Calculated properties

Formula & Case & Theory & Remark & Activation volume for migration (positive when the barrier increases with pressure) [Å3] & Slope of migration energy vs. tensile biaxial strain in the (001) plane [meV/%] & Smallest signed change in migration barrier per unit tensile strain over all orientations, uniaxial stress along [100] [meV/%] & Largest (most positive) strain coefficient of the migration energy among orientations, under uniaxial tension along [100] [meV/%] \\
\hline
wurtzite beryllium monoxide & diffusion of the F$_{O}$-V$_{O}$ complex, path: the lowest for long-range travel within one plane, charge +1 & PBEsol & a rival form or path lies close; not checked against measurements & 3.8 & -103 & -59 & 3 \\